We ran r²SCAN on a neutral B vacancy in LiAl3O(BO4)(BO3) in P21/m (B-rich) and found that its formation energy E_f is 10.04 eV.